| compound | space group | functional | remark | net magnetization [Bohr magnetons per atom] |
|---|---|---|---|---|
| KNi2SnAs | P3m1 | r2SCAN meta-GGA | - | 0.00 |
| TlCu₂FeS₃ | Pma2 | r2SCAN meta-GGA | - | 0.00 |
| Ca2Fe7O11 | C2/m | r2SCAN+U | - | 0.00 |
| La₂CuMnO₆ | P1̄ | r2SCAN+rVV10 | - | 0.00 |
| Ca₂TiTaO₆ | P2₁/m | r2SCAN+U | - | 0.00 |
| scheelite ErCrO₄ | - | r2SCAN+U | 4f moments left out; the magnetic order is undecided | 0.00 |
| AgNiF₄ | P1̄ | DFT (PBE) | - | 0.09 |
| NaAuSe | Fddd | r2SCAN+rVV10 | - | 0.00 |
| BaOs₂O₆ | C2/m | r2SCAN meta-GGA | - | 0.00 |
| BaB₂Se₆ | Cmce | HSEsol | - | 0.00 |
| Be₂PN₃ | Cc | r2SCAN meta-GGA | - | 0.00 |
| LiAlS₂ | I4̄2d | HSEsol | - | 0.00 |
| Li₂MgH₄ | Cmmm | r2SCAN meta-GGA | - | 0.00 |
| NaMoS₂ | F4̄3m | r2SCAN meta-GGA | - | 0.00 |
| LiLaGe2 | Pnma | DFT (PBE) | - | 0.00 |
| CuSeS | P2₁3 | DFT (PBE) | - | 0.00 |
| KNiPO₄·3H₂O | P3 | r2SCAN+U+rVV10 | - | 0.00 |
| Y2ZrO5 | I-4m2 | r2SCAN meta-GGA | - | 0.00 |
| elpasolite (K₂NaAlF₆) | - | r2SCAN0 | - | 0.00 |
| Eu2RhIr | Amm2 | DFT (PBE) | - | 3.33 |
| MnPdAu | Imm2 | r2SCAN meta-GGA | - | 0.00 |
| MnGe2F6 | Ibam | r2SCAN+U | - | 0.00 |
| NiAsSe | P2₁3 | r2SCAN meta-GGA | - | 0.00 |
| tetragonal TmAgTe₂ | - | HSEsol | 4f moments left out | 0.00 |
| Lu₃PdPt₂Sn₃ | P6̄2m | r2SCAN meta-GGA | - | 0.00 |
| LiBeH₃ | C222₁ | r2SCAN meta-GGA | - | 0.00 |
| K4PtTe4 | Pmmm | optB86b-vdW | - | 0.00 |
| RbTaO₃ | Pm3̄m | r2SCANh | - | 0.00 |
| SrMnP₂ | Cccm | r2SCAN meta-GGA | - | 0.00 |
| RbCdBr₃ | Pnma | r2SCAN+rVV10 | - | 0.00 |
| Ca2CdAs2 | Cmc21 | HSE06 hybrid DFT | - | 0.00 |
| ScOBr | Pmmn | DFT (PBE) | - | 0.00 |